DFT results

dissociation of adsorbed SiCl$_{2}$I into adsorbed SiCl$_{2}$ and an adsorbed I atom on Ni-terminated δ-Ni$_{2}$Si(100) (axes b < a < c) | harmonic transition-state theory on RPBE//rev-vdW-DF2 | log10 of the reverse rate constant in s⁻¹ at 300 °C, per site at unit coverages 7.7